WMoO6 (space group P4/mmm) by GGA-PBEsol => electronic density of states near the Fermi level (within about 0.2 eV) 0.080 states/eV per atom
TaSiC$_2$ (space group P3m1, no. 156) by PET-OMat-S (machine-learned potential) => formation energy 0.0 eV per atom
ordered PbS$_{0.4}$Se$_{0.6}$ (space group C2/m, no. 12) by MACE-MPA-0 (machine-learned potential) => lowest optical-branch frequency at the BZ center (negative for an imaginary mode) 18.04 cm^-1
TaVO$_5$ (space group P2$_1$/m, no. 11), at a pressure of 6 GPa by r²SCAN => calculated electronic band gap 1.9 eV